{"formula": "SnAgSbSe3", "sg": "No. 11", "xc": "r²SCAN+rVV10", "field gradient Vzz (Ag) [×10²¹ V/m²]": -3.82, "field gradient's asymmetry (Ag)": 0.64, "field gradient Vzz (Sn) [×10²¹ V/m²]": 8.06, "field gradient's asymmetry (Sn)": 0.03, "field gradient Vzz (Sb) [×10²¹ V/m²]": -7.06, "field gradient's asymmetry (Sb)": 0.21}
{"formula": "Mo2Nb2Ti5", "sg": "No. 12", "xc": "r2SCAN", "field gradient Vzz (Nb) [×10²¹ V/m²]": -2.82, "field gradient's asymmetry (Nb)": 0.08, "quadrupole coupling size (Nb) [MHz]": 21.8, "highest NQR line (Nb) [MHz]": 3.63, "field gradient Vzz (Mo) [×10²¹ V/m²]": 2.79, "field gradient's asymmetry (Mo)": 0.40}
{"formula": "C10H9NO6Zn", "sg": "No. 2", "xc": "r²SCAN+rVV10", "field gradient Vzz (N) [×10²¹ V/m²]": 2.61, "field gradient's asymmetry (N)": 0.83, "quadrupole coupling size (N) [MHz]": 1.29, "highest NQR line (N) [MHz]": 1.24, "field gradient Vzz (Zn) [×10²¹ V/m²]": -3.50, "field gradient's asymmetry (Zn)": 0.94}
{"formula": "Ga2RbCsI8", "sg": "No. 148", "xc": "r²SCAN+rVV10", "field gradient Vzz (Cs) [×10²¹ V/m²]": -3.03, "field gradient's asymmetry (Cs)": 0.00, "quadrupole coupling size (Cs) [MHz]": 0.251, "highest NQR line (Cs) [MHz]": 0.054, "field gradient Vzz (Rb) [×10²¹ V/m²]": -0.168, "field gradient's asymmetry (Rb)": 0.00}
{"formula": "Sn3Cu2Sr2", "sg": "No. 63", "xc": "r2SCAN", "field gradient Vzz (Cu) [×10²¹ V/m²]": -1.59, "field gradient's asymmetry (Cu)": 0.54, "quadrupole coupling size (Cu) [MHz]": 8.43, "highest NQR line (Cu) [MHz]": 4.42}
{"formula": "Ni4Si", "sg": "No. 87", "xc": "r2SCAN", "field gradient Vzz (Ni) [×10²¹ V/m²]": 2.42, "field gradient's asymmetry (Ni)": 0.94, "quadrupole coupling size (Ni) [MHz]": 9.48, "highest NQR line (Ni) [MHz]": 5.39, "field gradient Vzz (Si) [×10²¹ V/m²]": 0.40, "field gradient's asymmetry (Si)": 0.00}
{"formula": "AgNa2KO2", "sg": "No. 58", "xc": "r2SCAN", "field gradient Vzz (K) [×10²¹ V/m²]": 5.15, "field gradient's asymmetry (K)": 0.06, "quadrupole coupling size (K) [MHz]": 7.51, "highest NQR line (K) [MHz]": 3.76, "field gradient Vzz (Na) [×10²¹ V/m²]": 2.88, "field gradient's asymmetry (Na)": 0.00}
{"formula": "CuAgAsS4", "sg": "No. 82", "xc": "r2SCAN", "field gradient Vzz (Ag) [×10²¹ V/m²]": 3.05, "field gradient's asymmetry (Ag)": 0.00, "field gradient Vzz (Cu) [×10²¹ V/m²]": -3.61, "field gradient's asymmetry (Cu)": 0.00, "quadrupole coupling size (Cu) [MHz]": 19.2, "highest NQR line (Cu) [MHz]": 9.60}
{"formula": "MnLaS3", "sg": "No. 62", "xc": "r2SCAN", "field gradient Vzz (La) [×10²¹ V/m²]": -3.50, "field gradient's asymmetry (La)": 0.22, "quadrupole coupling size (La) [MHz]": 17.4, "highest NQR line (La) [MHz]": 3.72, "field gradient Vzz (Mn) [×10²¹ V/m²]": 0.69, "field gradient's asymmetry (Mn)": 0.75}
{"formula": "In6CdK", "sg": "No. 123", "xc": "r2SCAN", "field gradient Vzz (K) [×10²¹ V/m²]": 0.11, "field gradient's asymmetry (K)": 0.00, "quadrupole coupling size (K) [MHz]": 0.158, "highest NQR line (K) [MHz]": 0.079, "field gradient Vzz (Cd) [×10²¹ V/m²]": 1.88, "field gradient's asymmetry (Cd)": 0.00}
{"formula": "Ba3Mn2ZrO9", "sg": "P63/mmc", "xc": "r²SCAN+U", "field gradient Vzz (Mn) [×10²¹ V/m²]": -0.69, "field gradient's asymmetry (Mn)": 0.00, "quadrupole coupling size (Mn) [MHz]": 5.53, "highest NQR line (Mn) [MHz]": 1.66, "field gradient Vzz (Zr) [×10²¹ V/m²]": 1.74, "field gradient's asymmetry (Zr)": 0.00}
{"formula": "AuPt2PdMg4", "sg": "No. 166", "xc": "r2SCAN", "field gradient Vzz (Pd) [×10²¹ V/m²]": -0.24, "field gradient's asymmetry (Pd)": 0.00, "quadrupole coupling size (Pd) [MHz]": 3.90, "highest NQR line (Pd) [MHz]": 1.17}
{"formula": "HgAg2SiSe2S2", "sg": "No. 5", "xc": "r2SCAN", "field gradient Vzz (S) [×10²¹ V/m²]": 9.76, "field gradient's asymmetry (S)": 0.73, "quadrupole coupling size (S) [MHz]": 16.4, "highest NQR line (S) [MHz]": 8.89}
{"formula": "KLuGeS3", "sg": "P21/m", "xc": "r²SCAN+rVV10", "field gradient Vzz (K) [×10²¹ V/m²]": -1.62, "field gradient's asymmetry (K)": 0.02, "quadrupole coupling size (K) [MHz]": 2.37, "highest NQR line (K) [MHz]": 1.18, "field gradient Vzz (Lu) [×10²¹ V/m²]": 1.91, "field gradient's asymmetry (Lu)": 0.78}
{"formula": "ZnRuNiNb", "sg": "No. 119", "xc": "r2SCAN", "field gradient Vzz (Zn) [×10²¹ V/m²]": 0.01}
{"formula": "La2Cu5Ga", "sg": "Cmcm", "xc": "r2SCAN", "field gradient Vzz (Ga) [×10²¹ V/m²]": 1.20, "field gradient's asymmetry (Ga)": 0.68, "quadrupole coupling size (Ga) [MHz]": 4.95, "highest NQR line (Ga) [MHz]": 2.66}